Simulation summary

| formula | space group | method | mean distance from W to its 7 nearest neighbours [Å] |
|---|---|---|---|
| W3ZrO8 | #1 | r2SCAN | 2.078 |